DFT results

r²SCAN run on orthorhombic SnSrN₂ (P2₁2₁2₁) finished: bulk modulus = 84 GPa
r²SCAN run on monoclinic Mg₂Lu₂LiAsS₄ (C2/m) finished: net magnetic moment = 0.0 μB/atom
anisotropic Eliashberg theory in r²SCAN run on Sc3Ti5N8 (R-3m) finished: superconducting temperature by anisotropic Eliashberg theory in r2SCAN = 4.4 K
r²SCAN+U run on triclinic CrMg₃Li₆Si₂O₁₂ (P1) (remark: the magnetic order is undecided) finished: largest atomic moment = 1.53 μB, magnetisation = 0.09 T, lead of parallel spins over the best other order = 0.0 meV per magnetic atom
r²SCAN run on orthorhombic TaHfRb₂ON₃ (Pbca) finished: formation energy = -1.6 eV/atom
r²SCAN run on monoclinic ScGdNaKS₄ (P2₁/m) finished: density = 3.52 g/cm³, energy above competing phases = 25 meV/atom, cohesive energy = 4.78 eV/atom
r²SCAN run on monoclinic lithium peroxide (C2/m) finished: formation energy = -1.1 eV/atom; vs experiment: Li2O2 (P63/mmc): formation enthalpy -144.8 kcal/mol
r²SCAN run on HfTaCP (R3m) finished: bulk modulus = 223 GPa